Simulation summary

At the r²SCAN level, a Zn atom (bonded to 4 O; 3.95 Å from the defect) at interstitial H (charge +1; as a hydroxyl; nearest metals Ga at 2.4 Å, In at 2.6 Å, Ga at 2.8 Å, Ga at 2.9 Å and Zn at 3.0 Å) in non-crystalline InGaZnO4 (remark: not checked against measurements; a learned potential made the glass; includes a lasting rearrangement of the glass; without the cell's charged background, about 0.2 eV higher per unit of positive charge; with the core hole its sign may differ) shows an initial-state Zn 1s binding-energy shift (relative to its element's mean in the defect-free film) of 0.07 eV and an initial-state Zn 1s binding-energy shift (relative to the same atom without the defect) of -0.04 eV.